Simulation summary

compound  case  theory  remark  result
As in place of one Mo atom in the top plane of the stepped Mo(321) surface  -  rev-vdW-DF2  this method missed its lab check on pure metals  substitution energy (As taken from gaseous AsH3 minus 3/2 H2, Mo returned to solid Mo) -3.28 eV; segregation energy (from the like site 4.0 Å deep, negative if this site is favored) -2.92 eV
Ni_Al defect 2.5 Å beneath the Al/Sc-terminated (111) surface of Al₃Sc  -  RPBE on rescaled rev-vdW-DF2 geometries  the same calculation in rev-vdW-DF2 missed its lab check on pure metals  substitution energy (Ni taken from ferromagnetic solid Ni, Al returned to solid Al) 0.15 eV; segregation energy (from the like site 4.9 Å deep, negative if this site is favored) 0.18 eV
Ta in place of one Mo atom 4.1 Å below the Si-terminated Mo3Si(110) surface  -  r2SCAN+rVV10 on rescaled rev-vdW-DF2 geometries  the same calculation in rev-vdW-DF2 missed its lab check on pure metals  substitution energy (Ta taken from solid Ta, Mo returned to solid Mo) -0.22 eV
N_Co defect 4.3 Å beneath the Co/Si-terminated (100) surface of CoSi  N moves off-site on relaxation  BEEF-vdW on rescaled rev-vdW-DF2 geometries  the same calculation in rev-vdW-DF2 missed its lab check on pure metals; the clean slab may be magnetic  substitution energy (N taken from gaseous NH3 minus 3/2 H2, Co returned to ferromagnetic solid Co) 4.16 eV
single Ta_Ir defect on a site 0.7 Å under the stepped (211) surface of Ir  -  RPBE on rescaled rev-vdW-DF2 geometries  the same calculation in rev-vdW-DF2 missed its lab check on pure metals  substitution energy (Ta taken from solid Ta, Ir returned to solid Ir) -2.05 eV; segregation energy (from the like site 4.6 Å deep, negative if this site is favored) -0.09 eV
Si in place of one Ir atom 0.3 Å below the Al/Ir-terminated IrAl(110) surface  -  RPBE on rescaled rev-vdW-DF2 geometries  the same calculation in rev-vdW-DF2 missed its lab check on pure metals  substitution energy (Si taken from solid Si, Ir returned to solid Ir) 0.91 eV; segregation energy (from the like site 4.4 Å deep, negative if this site is favored) -2.00 eV
substitutional Ti at the Cu site 1.0 Å below the Al-terminated θ-CuAl₂(001) surface  -  BEEF-vdW on rescaled rev-vdW-DF2 geometries  the same calculation in rev-vdW-DF2 missed its lab check on pure metals  substitution energy (Ti taken from solid Ti, Cu returned to solid Cu) 0.53 eV; segregation energy (from the like site 3.5 Å deep, negative if this site is favored) -0.67 eV
Si in place of one Rh atom 2.2 Å below the stepped Rh(211) surface  -  BEEF-vdW on rescaled rev-vdW-DF2 geometries  the same calculation in rev-vdW-DF2 missed its lab check on pure metals  substitution energy (Si taken from solid Si, Rh returned to solid Rh) -1.58 eV; segregation energy (from the like site 4.5 Å deep, negative if this site is favored) -0.43 eV
Ti in place of one W atom 4.6 Å below the W(100) surface  -  rev-vdW-DF2  this method missed its lab check on pure metals  substitution energy (Ti taken from solid Ti, W returned to solid W) -0.47 eV
single O-for-Si substitution 0.5 Å deep in the Si/Ti-terminated C54-TiSi₂(131) slab  indexed with a < b < c, O off-site after relaxation  BEEF-vdW on rescaled rev-vdW-DF2 geometries  the same calculation in rev-vdW-DF2 missed its lab check on pure metals  substitution energy (O taken from gaseous H2O minus H2, Si returned to solid Si) -0.14 eV; segregation energy (from the like site 4.6 Å deep, negative if this site is favored) -2.12 eV
Si-terminated MnP-type RhSi(011) with one Si atom replaced by Ti at a depth of 1.4 Å  crystal axes b, a, c in order of increasing length  BEEF-vdW on rescaled rev-vdW-DF2 geometries  the same calculation in rev-vdW-DF2 missed its lab check on pure metals  substitution energy (Ti taken from solid Ti, Si returned to solid Si) 1.04 eV; segregation energy (from the like site 4.2 Å deep, negative if this site is favored) -0.04 eV
P in place of one Ni atom 3.4 Å below the ferromagnetic Ni(100) surface  -  BEEF-vdW on rescaled rev-vdW-DF2 geometries  the same calculation in rev-vdW-DF2 missed its lab check on pure metals  substitution energy (P taken from gaseous PH3 minus 3/2 H2, Ni returned to ferromagnetic solid Ni) -1.03 eV; segregation energy (from the like site 5.2 Å deep, negative if this site is favored) 0.02 eV
substitutional Zn at a site 2.1 Å below the Ru(0001) surface  -  RPBE on rescaled rev-vdW-DF2 geometries  the same calculation in rev-vdW-DF2 missed its lab check on pure metals  substitution energy (Zn taken from solid Zn, Ru returned to solid Ru) 0.45 eV; segregation energy (from the like site 4.2 Å deep, negative if this site is favored) 0.01 eV
single Cl-for-Si substitution in the terminating Ni/Si plane of NiSi(111)  crystal axes b, a, c in order of increasing length  RPBE on rescaled rev-vdW-DF2 geometries  the same calculation in rev-vdW-DF2 missed its lab check on pure metals; metastable, as the impurity lies lower away from the site  substitution energy (Cl taken from gaseous HCl minus ½ H2, Si returned to solid Si) 0.68 eV; segregation energy (from the like site 4.9 Å deep, negative if this site is favored) -2.82 eV
substitutional copper on an ruthenium site in a-Ru₃₇Ta₃₇N₂₆  mean of the per-site values  RPBE on r2SCAN geometries  not checked against measurements; a learned potential made the glass; only 2 sites gave a value  substitution energy (against bulk Cu and bulk Ru) 0.65 eV
substitutional zirconium on an tungsten site in a-W₂N  mean of the per-site values  PBEsol on r2SCAN geometries  not checked against measurements; a learned potential made the glass  substitution energy (against bulk Zr and bulk W) -0.61 eV
Ta_Al defect in the topmost plane of the Al-terminated (110) surface of Al₃Ta  -  BEEF-vdW on rescaled rev-vdW-DF2 geometries  the same calculation in rev-vdW-DF2 missed its lab check on pure metals  substitution energy (Ta taken from solid Ta, Al returned to solid Al) 2.09 eV; segregation energy (from the like site 5.3 Å deep, negative if this site is favored) 0.71 eV
As_Co in CoAl(110) (Al/Co-terminated, site depth 4.1 Å)  -  r2SCAN+rVV10 on rescaled rev-vdW-DF2 geometries  the same calculation in rev-vdW-DF2 missed its lab check on pure metals; the slab may have a lower magnetic state  substitution energy (As taken from gaseous AsH3 minus 3/2 H2, Co returned to ferromagnetic solid Co) 2.66 eV
substitutional P on one Si site 0.4 Å below the Si-terminated NbSi₂(10-12) surface  -  rev-vdW-DF2  this method missed its lab check on pure metals  substitution energy (P taken from gaseous PH3 minus 3/2 H2, Si returned to solid Si) -1.17 eV; segregation energy (from the like site 4.1 Å deep, negative if this site is favored) -0.61 eV
Ti_Ta in TaSi₂(10-12) (Si-terminated, site depth 4.2 Å)  -  BEEF-vdW on rescaled rev-vdW-DF2 geometries  the same calculation in rev-vdW-DF2 missed its lab check on pure metals  substitution energy (Ti taken from solid Ti, Ta returned to solid Ta) -0.17 eV
I_Ru in RuAl(110) (Al/Ru-terminated, site depth 4.2 Å)  -  BEEF-vdW on rescaled rev-vdW-DF2 geometries  the same calculation in rev-vdW-DF2 missed its lab check on pure metals  substitution energy (I taken from gaseous HI minus ½ H2, Ru returned to solid Ru) 4.04 eV
Al on W's site in amorphous W39Si23N38  mean over sites  PBEsol on r2SCAN geometries  not checked against measurements; a learned potential made the glass  substitution energy (against bulk Al and bulk W) -0.35 eV
Mo on Ta's site in amorphous Ta50Si20N30  mean over sites  PBEsol on r2SCAN geometries  not checked against measurements; a learned potential made the glass  substitution energy (against bulk Mo and bulk Ta) 0.65 eV
C in place of one Ni atom 0.7 Å below the Si-terminated NiSi2(111) surface  C relaxes off the site  BEEF-vdW on rescaled rev-vdW-DF2 geometries  the same calculation in rev-vdW-DF2 missed its lab check on pure metals  substitution energy (C taken from gaseous CH4 minus 2 H2, Ni returned to ferromagnetic solid Ni) 4.79 eV
W_Mo in MoSi₂(112) (tetragonal, Si-terminated, site depth 1.1 Å)  -  BEEF-vdW on rescaled rev-vdW-DF2 geometries  the same calculation in rev-vdW-DF2 missed its lab check on pure metals  substitution energy (W taken from solid W, Mo returned to solid Mo) 0.50 eV; segregation energy (from the like site 5.0 Å deep, negative if this site is favored) 0.03 eV
W in place of one Zr atom 4.6 Å below the Si-terminated ZrSi2(021) surface  axes c < a < b  r2SCAN+rVV10 on rescaled rev-vdW-DF2 geometries  the same calculation in rev-vdW-DF2 missed its lab check on pure metals  substitution energy (W taken from solid W, Zr returned to solid Zr) 2.56 eV
Ag on Ti's site in amorphous TiN  mean over sites  RPBE on r2SCAN geometries  not checked against measurements; a learned potential made the glass  substitution energy (against bulk Ag and bulk Ti) 3.96 eV
Mg in place of one Cu atom 2.5 Å below the Cu(110) surface  -  rev-vdW-DF2  this method missed its lab check on pure metals  substitution energy (Mg taken from solid Mg, Cu returned to solid Cu) -0.18 eV; segregation energy (from the like site 3.7 Å deep, negative if this site is favored) -0.09 eV
Mg_Co in CoSi₂(111) (Si-terminated, site depth 0.7 Å)  Mg moves off-site on relaxation  rev-vdW-DF2  this method missed its lab check on pure metals; the thin clean slab is slightly more stable with its upper planes slid  substitution energy (Mg taken from solid Mg, Co returned to ferromagnetic solid Co) 1.11 eV
Ru in place of one Ti atom in the top plane of the Ti(0001) surface  -  r2SCAN+rVV10 on rescaled rev-vdW-DF2 geometries  the same calculation in rev-vdW-DF2 missed its lab check on pure metals; magnetic, but relaxed without spin  substitution energy (Ru taken from solid Ru, Ti returned to solid Ti) -1.06 eV; segregation energy (from the like site 4.5 Å deep, negative if this site is favored) -0.56 eV
substitutional silver on an tungsten site in a-WN  mean of the per-site values  r2SCAN meta-GGA  not checked against measurements; a learned potential made the glass  substitution energy (against bulk Ag and bulk W) 2.20 eV
substitutional Cu at a site 4.5 Å below the Pd(111) surface  -  rev-vdW-DF2  this method missed its lab check on pure metals  substitution energy (Cu taken from solid Cu, Pd returned to solid Pd) -0.25 eV